Task: estimate the MVS result for Mg2Ti2Ir2InAl (space group P-4m2) (-1% biaxial strain in the (001) plane).
Answer: hole conductivity effective mass (directional harmonic mean) 0.685 m_e and median of the optical transition energies 2.791 eV

Q: What does LDA give for C10H10Br2N2 (space group P-1) (at 3 GPa)?
A: The hole conductivity effective mass (directional harmonic mean) is 2.175 m_e.

Task: estimate the r2SCAN result for KVN2 (space group Fd-3m) (remark: doubtful).
Answer: hole conductivity effective mass (directional harmonic mean) 0.291 m_e

Q: What does r²SCAN+D4 give for C6H4BrNO (space group P21)?
A: The hole conductivity effective mass (directional harmonic mean) is 3.753 m_e.